First-principles data

formula; symmetry; method; p-type doping limit above the valence-band top [eV]; n-type doping limit below the conduction-band bottom [eV]
rock-salt SrSe; Fm-3m; the study of doping limits (r²SCAN+rVV10, against HSE06's band edges); -0.57; -1.43